Crystal, System, Method, Remark, Work function with the adsorbate [eV]
pristine TiN (100) facet, "intact adsorbed SiH3Cl, 0.86 nm⁻² coverage", r2SCAN on r2SCAN+rVV10 geometries, "at best metastable, as a reacted form is lower", 3.88
uncovered (111) face of platinum, "adsorbed product of the step OH* → O* + H* (earlier: OH is adsorbed alone), 0.94 nm⁻² coverage", r2SCAN on r2SCAN+rVV10 geometries, the program warned about the relaxation's electronic state; the product may have lower forms, 5.78
bare Cu(100), "intact adsorbed H2O2, coverage 0.99 per nm²", r2SCAN on r2SCAN+rVV10 geometries, "at best metastable, as a reacted form is lower", 4.09
uncovered (111) face of rhodium, "adsorbed product of the step Co(C5H5)(CO)* → Co(C5H5)* + CO* (earlier: CoCp(CO)2 dissociates at its bond to CO), 1.01 nm⁻² coverage", r2SCAN on r2SCAN+rVV10 geometries, may be in another magnetic state; the product may have lower forms, 4.96